Computed values

Calculations on a surface Rh atom (bonded to 9 Rh, and to Zn of the adsorbate; level with the adsorbate-free surface's top heavy atom; one of 3 alike) beside reacted ZnMe2 (split into CH3Zn (on Rh) and CH3 (on Rh)) on Rh(111) (clean surface) (adsorbed at an areal density of 1.01/nm²) with PBEsol ΔSCF on r2SCAN+rVV10 geometries (remark: its lab check passed, but had no case like this; other products may be lower) yield a BE(Rh 3d5/2) relative to the Fermi edge with single-line experimental calibration of 306.80 eV and a Rh 3d5/2 chemical shift referenced to the substrate's own Rh 3d5/2 line of -0.41 eV.